DFT results

Q: What does HSE06-D3(BJ) on r2SCAN+rVV10 geometries give for a bilayer of WSiGeN4 (N-Ge-N-W-N-Si-N from the bottom) on WSi2N4 in AbBcBbA AcCbCcA stacking (site letters run upward, cations lowercase and anions uppercase, layers constrained to equal in-plane lattice constants) (remark: not checked against measurements; sensitive to the layer spacing, which this method didn't relax)?
A: The total energy minus that of the AbBcBbA BaAcAaB stacking is 120.29 meV per unit cell.

Q: What does optB86b-vdW give for a bilayer of WSiGeN4 (N-Si-N-W-N-Ge-N from the bottom) on WSiGeN4 (N-Ge-N-W-N-Si-N from the bottom) in AbBcBbA CbBaBbC stacking (stacking sequence read from the bottom up, capital letters denote anions) (remark: not checked against measurements)?
A: The total energy minus that of the AbBcBbA BaAcAaB stacking is 48.94 meV per unit cell, the vertical distance between the nearest atomic planes of adjacent layers is 3.124 Å, the interlayer shear frequency ω_S in the rigid-layer model is 7.2 cm-1 and the interlayer breathing mode of rigid layers is 24.2 cm-1.

Q: What does r2SCAN+rVV10 give for an antiparallel bilayer of MoGe2N4 midway between AbBcBbA BaAcAaB and AbBcBbA CbBaBbC stacking (stacking sequence read from the bottom up, capital letters denote anions) (remark: not checked against measurements)?
A: The total energy minus that of the AbBcBbA BaAcAaB stacking is 41.83 meV per unit cell and the vertical distance between the nearest atomic planes of adjacent layers is 2.950 Å.